DFT results

ZrCo<sub>4</sub>Pd [F-43m, cubic]
functional: DFT (r2SCAN)
mean Bader basin volume (Zr): 12.7 Å³
mean Bader basin volume (Co): 12.2 Å³
mean Bader basin volume (Pd): 17.4 Å³

Fr2TmAgCl6 [Fm-3m]
functional: r2SCAN+rVV10
mean Bader basin volume (Fr): 41.0 Å³
mean Bader basin volume (Ag): 18.8 Å³
mean Bader basin volume (Tm): 13.6 Å³
mean Bader basin volume (Cl): 30.6 Å³

Mn2Co5SiB2 [P4/mbm]
functional: DFT (r2SCAN)
mean Bader basin volume (Mn): 9.9 Å³
mean Bader basin volume (Co): 10.7 Å³
mean Bader basin volume (Si): 10.8 Å³
mean Bader basin volume (B): 7.3 Å³

Bi2MgInO6 [R3]
functional: DFT (r2SCAN)
mean Bader basin volume (Bi): 17.4 Å³
mean Bader basin volume (Mg): 4.8 Å³
mean Bader basin volume (In): 11.9 Å³
mean Bader basin volume (O): 13.9 Å³

VCr2Si [Ama2]
functional: DFT (r2SCAN)
mean Bader basin volume (V): 9.8 Å³
mean Bader basin volume (Cr): 11.1 Å³
mean Bader basin volume (Si): 15.1 Å³

Y<sub>2</sub>PtAuIn<sub>4</sub> [Amm2, orthorhombic]
functional: DFT (r2SCAN)
mean Bader basin volume (Y): 16.9 Å³
mean Bader basin volume (Pt): 27.0 Å³
mean Bader basin volume (Au): 26.9 Å³
mean Bader basin volume (In): 22.7 Å³

Ba<sub>5</sub>Ag<sub>2</sub>F<sub>12</sub> [C2/m, monoclinic]
functional: DFT (r2SCAN)
mean Bader basin volume (Ag): 20.1 Å³
mean Bader basin volume (Ba): 25.4 Å³
mean Bader basin volume (F): 16.8 Å³

Zr<sub>5</sub>Ni<sub>4</sub>Al [P4/m, tetragonal]
functional: DFT (r2SCAN)
mean Bader basin volume (Zr): 15.5 Å³
mean Bader basin volume (Ni): 18.9 Å³
mean Bader basin volume (Al): 17.2 Å³

Mg<sub>2</sub>MnRuAs<sub>2</sub> [Ibam, orthorhombic]
functional: DFT (r2SCAN)
mean Bader basin volume (Mg): 6.3 Å³
mean Bader basin volume (Mn): 12.9 Å³
mean Bader basin volume (Ru): 19.6 Å³
mean Bader basin volume (As): 28.4 Å³

C<sub>3</sub>H<sub>4</sub>KN<sub>3</sub>O<sub>4</sub> [C2/m, monoclinic]
functional: r2SCAN+rVV10
mean Bader basin volume (K): 19.2 Å³
mean Bader basin volume (C): 4.0 Å³
mean Bader basin volume (O): 17.5 Å³
mean Bader basin volume (N): 13.9 Å³
mean Bader basin volume (H): 2.0 Å³

TiS5 [Cmcm]
functional: r2SCAN+rVV10
mean Bader basin volume (Ti): 8.5 Å³
mean Bader basin volume (S): 22.5 Å³

Ca<sub>7</sub>Pd<sub>2</sub>Ag<sub>2</sub> [Imm2, orthorhombic]
functional: DFT (r2SCAN)
mean Bader basin volume (Ca): 17.3 Å³
mean Bader basin volume (Pd): 48.9 Å³
mean Bader basin volume (Ag): 48.0 Å³

CsKTeO3 [P-3m1]
functional: DFT (r2SCAN)
mean Bader basin volume (Cs): 34.7 Å³
mean Bader basin volume (K): 19.9 Å³
mean Bader basin volume (Te): 24.8 Å³
mean Bader basin volume (O): 18.8 Å³

Cs<sub>2</sub>LiEuI<sub>6</sub> [Fm-3m, cubic]
functional: r2SCAN+rVV10
mean Bader basin volume (Cs): 43.2 Å³
mean Bader basin volume (Li): 4.0 Å³
mean Bader basin volume (Eu): 19.3 Å³
mean Bader basin volume (I): 52.9 Å³

La<sub>2</sub>Sc<sub>3</sub>Ge<sub>4</sub> [P2<sub>1</sub>/c, monoclinic]
functional: DFT (r2SCAN)
mean Bader basin volume (La): 23.2 Å³
mean Bader basin volume (Sc): 12.6 Å³
mean Bader basin volume (Ge): 30.6 Å³

Mn<sub>2</sub>Ni<sub>9</sub>Ga [P4/mmm, tetragonal]
functional: DFT (r2SCAN)
mean Bader basin volume (Mn): 10.0 Å³
mean Bader basin volume (Ni): 11.4 Å³
mean Bader basin volume (Ga): 10.9 Å³